Formula	Space group	Method	ε′(633 nm)	ε″(633 nm)
Sc4Pt2AgGa	R-3m	r2SCAN	-1.6	6.6